First-principles data

When Pb3MoO6 (C2/m) (-1% biaxial strain parallel to (001)) is calculated with r²SCAN, the onset of strong absorption (10 per μm) is 2.305 eV, the reflectance at 589 nm is 30.12 %, the refractive index at 589 nm is 3.421, the extinction coefficient at 589 nm is 0.190, the refractive index at 193 nm is 1.895 and the extinction coefficient at 193 nm is 1.230.